DFT results

Task: estimate the HSE06 result for NbVN [P4/nmm].
Answer: B_0 296 GPa

Task: estimate the PBEsol result for Ni2CoCuIn8 [P422] (cell parameters taken from Ni2AgCuIn8).
Answer: B_0 65 GPa

Q: What does r²SCAN give for Ir3CuN [Pm-3m]?
A: The B_0 is 280 GPa.

Task: estimate the r²SCAN result for TiMnIrRu [P42/mmc].
Answer: B_0 227 GPa

Q: What does SevenNet-0 (machine-learned potential) give for Re3Pt12Cu [P4/mmm]?
A: The B_0 is 266 GPa.

Task: estimate the PBEsol result for NbSe [Cmcm].
Answer: B_0 165 GPa

Task: estimate the r²SCAN result for Sr5Bi2OTe [P4/mmm] (cell parameters taken from Sr5Bi2OSe).
Answer: B_0 46 GPa

Q: What does HSE06 give for delafossite ScCuO2 [R-3m]?
A: The B_0 is 146 GPa.